compound, space group, system, functional, result, expt.
NaTaF6 (sodium tantalum fluoride), P4_2/mcm, -, PBEsol+U, calculated minimum vertical band gap 6.236 eV, -
CdHg2ZnTe4, I-4, +1.6% biaxial strain in the (001) plane, r2SCAN, calculated minimum vertical band gap 0.308 eV, -
C16H6N4O4, P2_1, at p = 4.5 GPa, PBE0, calculated minimum vertical band gap 2.676 eV, -
ZnTe (zinc telluride), P6_422, "(10-10) biaxial strain, ε = -3%", HSE06, calculated minimum vertical band gap 1.218 eV; harmonic mean of the directional hole effective masses 0.206 m0; energy relative to the unstrained structure 16.70 meV atom⁻¹; average in-plane stress (tensile positive) -3.380 GPa, "unstrained ZnTe (F-43m): band gap 2.26 eV (298 K); unstrained ZnTe (zincblende, F-43m): hole mass 0.6 m_e"